{"formula": "tetragonal Pd8Si", "sg": "I4/mmm, No. 139", "xc": "PET-MAD-S 1.6 (machine-learned potential)", "elastic constant C11 [GPa]": 247.5, "elastic constant C12 [GPa]": 109.5, "elastic constant C13 [GPa]": 157.1, "elastic constant C33 [GPa]": 180.6, "elastic constant C44 [GPa]": 53.84}
{"formula": "monoclinic ZnCu8Mg3", "sg": "Cm, No. 8", "case": "neutral copper vacancy defect (Vac_Cu) (site 5 of 6), cell size N_atoms = 36", "xc": "HSE06", "density of states within about 0.4 eV of the Fermi level [states/eV per atom]": 0.272}
{"formula": "tetragonal HgPbCdMgSe4", "sg": "I-4, No. 82", "xc": "vdW-DF3-opt1", "remark": "doubtful: it includes the strain energy of another functional's geometry", "formation energy [eV per atom]": -0.56}
{"formula": "(001)-oriented monoclinic LaCa2SbO6 surface", "sg": "P2_1/c, No. 14", "case": "16.5 Å thick", "xc": "MACE-MPA-0 (machine-learned potential)", "remark": "doubtful: the cells may differ in a second way, such as a distortion that only some of them made, so their differences needn't come from the stated change", "surface energy [J/m²]": 1.30}
{"formula": "(100)-oriented tetragonal SnFr2I4 surface", "sg": "I4/mmm, No. 139", "case": "9.2 Å thick", "xc": "HSE06", "ionization potential [eV]": 5.01}
{"formula": "FeNi3B2", "sg": "C2", "xc": "r2SCAN", "density of states within about 0.4 eV of the Fermi level [states/eV per atom]": 0.558, "spin polarisation near the Fermi level [%]": -32.96, "largest spin moment on one atom [μB]": 2.612}
{"formula": "tetragonal Ag2Au9Mn", "sg": "P4/mmm, No. 123", "case": "neutral gold-on-silver antisite defect (Au_Ag), cell size N_atoms = 24", "xc": "PBEsol", "remark": "not the ground state", "density of states within about 0.4 eV of the Fermi level [states/eV per atom]": 0.359, "spin polarisation near the Fermi level [%]": -19.39, "net spin moment of the cell [μB]": 8.846, "largest spin moment on one atom [μB]": 4.159}
{"formula": "monoclinic NbLaO4", "sg": "P2_1, No. 4", "case": "neutral lanthanum vacancy defect (Vac_La), cell size N_atoms = 24", "xc": "SCAN", "net spin moment of the cell [μB]": 3, "largest spin moment on one atom [μB]": 0.667}